Calculated properties

crystal & space group & case & theory & remark & result \\
\hline
Mn6Ge2P & P-62m & neutral Mn-on-Ge antisite, 27-atom cell & HSE & - & density of states N(E) averaged over approximately E$_F$ ± 0.4 eV 0.372 states/eV per atom; spin polarization near E$_F$ -24.80 %; total spin magnetic moment of the cell 63.74 μ_B; max. atomic spin moment m$_s$ 4.006 μ_B \\
Y2Pd6B & P4/mmm & neutral Pd vacancy (13-fold site), 36-atom cell & r²SCAN & - & density of states N(E) averaged over approximately E$_F$ ± 0.4 eV 0.337 states/eV per atom \\
rhombohedral Nb$_3$RuV$_8$ & R3m, No. 160 & - & r2SCAN+SOC & - & density of states N(E) averaged over approximately E$_F$ ± 0.4 eV 0.803 states/eV per atom \\
monoclinic Al$_{11}$Mn$_6$Tl & C2/m, No. 12 & close dopant pair & GGA-PBEsol & not the ground state & density of states N(E) averaged over approximately E$_F$ ± 0.4 eV 0.553 states/eV per atom; spin polarization near E$_F$ -31.24 %; total spin magnetic moment of the cell 20.34 μ_B; max. atomic spin moment m$_s$ 2.024 μ_B; E(pair) − E(isolated defects) -0.077 eV \\
trigonal C$_3$N$_4$Nb$_4$W$_3$ & P3m1, No. 156 & - & OFR2 & - & density of states N(E) averaged over approximately E$_F$ ± 0.4 eV 0.193 states/eV per atom \\
tetragonal NPtSbSr$_2$ & P4/mmm, No. 123 & - & r2SCAN-L & - & density of states N(E) averaged over approximately E$_F$ ± 0.4 eV 0.291 states/eV per atom \\
hexagonal Sb$_2$Te & - & - & DFT-LDA & - & density of states N(E) averaged over approximately E$_F$ ± 0.4 eV 0.189 states/eV per atom \\
ScMnGe & P4/nmm & - & r²SCAN & - & density of states N(E) averaged over approximately E$_F$ ± 0.4 eV 0.522 states/eV per atom; spin polarization near E$_F$ -28.91 %; max. atomic spin moment m$_s$ 3.889 μ_B \\
monoclinic In$_8$Mg$_4$Sr & C2/m, No. 12 & neutral magnesium self-interstitial, 26-atom supercell & r²SCAN & - & density of states N(E) averaged over approximately E$_F$ ± 0.4 eV 0.405 states/eV per atom \\
rhombohedral GaNiRu$_2$Sc$_4$ & R$\bar{3}$m, No. 166 & substitutional titanium on the scandium site (next to 3 Ga, 1 Ni, 4 Ru and 6 Sc), 1 of 16 replaced & HSE & - & density of states N(E) averaged over approximately E$_F$ ± 0.4 eV 0.360 states/eV per atom \\
MgAg6Al & P4/mmm & - & r²SCAN & - & density of states N(E) averaged over approximately E$_F$ ± 0.4 eV 0.273 states/eV per atom \\
Hf4CuSi & P4/mcc & Y substituting for Hf, 1 in 16 & HSE & - & density of states N(E) averaged over approximately E$_F$ ± 0.4 eV 0.654 states/eV per atom \\
monoclinic AsGa$_2$N & Pm, No. 6 & neutral arsenic vacancy (site 3 of 3), 24-atom supercell & HISS & - & density of states N(E) averaged over approximately E$_F$ ± 0.4 eV 0.109 states/eV per atom \\
trigonal AuCo$_2$Cu$_3$Sn$_6$ & P312, No. 149 & substitutional iron on the cobalt site (next to 2 Cu and 6 Sn), 1 of 6 replaced & DFT-LDA & - & density of states N(E) averaged over approximately E$_F$ ± 0.4 eV 0.555 states/eV per atom; spin polarization near E$_F$ -3.36 %; total spin magnetic moment of the cell 0.483 μ_B; max. atomic spin moment m$_s$ 0.505 μ_B \\
LaMnAl3 & R-3m & - & SCAN+rVV10 & - & density of states N(E) averaged over approximately E$_F$ ± 0.4 eV 0.340 states/eV per atom \\
tetragonal NiPt$_6$W & P4/mmm, No. 123 & substitutional gold on the platinum site (next to 8 Pt and 4 W), 1 of 24 replaced & vdW-DF & - & density of states N(E) averaged over approximately E$_F$ ± 0.4 eV 1.087 states/eV per atom; spin polarization near E$_F$ -20.29 %; total spin magnetic moment of the cell 3.133 μ_B; max. atomic spin moment m$_s$ 0.529 μ_B \\
tetragonal Co$_3$Ru$_3$Ta$_2$ & P$\bar{4}$m2, No. 115 & substitutional zirconium on the tantalum site (next to 8 Co and 4 Ru), 1 of 8 replaced & r²SCAN & - & density of states N(E) averaged over approximately E$_F$ ± 0.4 eV 1.050 states/eV per atom \\
tetragonal Co$_2$NiRu & P4/mmm, No. 123 & - & HISS & doubtful: the cell isn't fully relaxed & density of states N(E) averaged over approximately E$_F$ ± 0.4 eV 0.290 states/eV per atom; spin polarization near E$_F$ -35.97 %; max. atomic spin moment m$_s$ 2.161 μ_B \\
Cr3Si-type Mo$_3$Pt & - & - & r²SCAN & - & density of states N(E) averaged over approximately E$_F$ ± 0.4 eV 0.929 states/eV per atom \\
rhombohedral Al$_4$AuCaGe$_2$ & R$\bar{3}$m, No. 166 & neutral carbon interstitial, 32-atom supercell & TASK & - & density of states N(E) averaged over approximately E$_F$ ± 0.4 eV 0.205 states/eV per atom \\
trigonal IrLaSr & P3m1, No. 156 & neutral lanthanum on the iridium site, 27-atom supercell & r²SCAN & - & density of states N(E) averaged over approximately E$_F$ ± 0.4 eV 0.694 states/eV per atom \\
hexagonal AlCuTi$_6$ & P$\bar{6}$m2, No. 187 & neutral titanium vacancy (site 2 of 2), 24-atom supercell & GGA-PBEsol & - & density of states N(E) averaged over approximately E$_F$ ± 0.4 eV 1.315 states/eV per atom \\
cubic Ir$_7$Ta & Fm$\bar{3}$m, No. 225 & neutral tantalum on the iridium site (next to 10 Ir and 2 Ta), 32-atom supercell & r2SCAN+SOC & - & density of states N(E) averaged over approximately E$_F$ ± 0.4 eV 0.716 states/eV per atom \\
rhombohedral C$_7$Mo$_2$Si$_5$ & R3m, No. 160 & - & OFR2 & - & density of states N(E) averaged over approximately E$_F$ ± 0.4 eV 0.267 states/eV per atom \\
monoclinic Au$_2$RhSr$_8$ & C2/m, No. 12 & - & GGA-PBEsol & - & density of states N(E) averaged over approximately E$_F$ ± 0.4 eV 0.687 states/eV per atom \\
CaHf3Pd12 & P4/mmm & - & r²SCAN & - & density of states N(E) averaged over approximately E$_F$ ± 0.4 eV 0.242 states/eV per atom \\
Heusler Co$_2$FeGe & Fm$\bar{3}$m, No. 225 & substitutional iridium on the cobalt site, 1 of 16 replaced & r²SCAN & doubtful: the average over energy may be far from the value at the Fermi level itself, and can even change the other way & density of states N(E) averaged over approximately E$_F$ ± 0.4 eV 0.301 states/eV per atom; spin polarization near E$_F$ 0.72 % \\
K2NiF4-type O$_4$RuSr$_2$ & - & - & HSE12 & - & density of states N(E) averaged over approximately E$_F$ ± 0.4 eV 0.328 states/eV per atom \\
cubic PV$_3$ & Pm$\bar{3}$n, No. 223 & neutral phosphorus vacancy, 32-atom supercell & GGA-PBEsol & doubtful: the average over energy may be far from the value at the Fermi level itself, and can even change the other way & density of states N(E) averaged over approximately E$_F$ ± 0.4 eV 1.002 states/eV per atom \\
cubic AgCo$_4$Nb & F$\bar{4}$3m, No. 216 & neutral silver vacancy, 24-atom supercell & HISS & - & density of states N(E) averaged over approximately E$_F$ ± 0.4 eV 0.375 states/eV per atom; spin polarization near E$_F$ -12.01 %; total spin magnetic moment of the cell 19.54 μ_B; max. atomic spin moment m$_s$ 1.986 μ_B \\
trigonal NbS$_3$Se$_3$W$_2$ & P3m1, No. 156 & substitutional antimony on the niobium site, 1 of 4 replaced & GFN1-xTB (tight binding) & - & density of states N(E) averaged over approximately E$_F$ ± 0.4 eV 0.308 states/eV per atom \\
trigonal Hf$_6$PtSe$_2$ & P31m, No. 157 & substitutional phosphorus on the selenium site, 1 of 12 replaced & GAM & - & density of states N(E) averaged over approximately E$_F$ ± 0.4 eV 0.607 states/eV per atom \\